Al3Mg3Ti2 [Pmmm] / r2SCAN / average volume per atom: 17.5 Å³/atom
AlZn2Au4 [I4/mmm] / PBEsol / average volume per atom: 16.7 Å³/atom